First-principles data

At the HSE06 hybrid DFT level, ordered Si₀.₅Ge₀.₅ [R3̄m] shows a computed energy band gap of 0.91 eV. As measured, Si0.5Ge0.5 (alloy, amorphous) has an optical gap of 1.43 eV (film, hydrogenated a-Si,Ge:H, about 50 at.% Ge, magnetron sputtered, Tauc plot).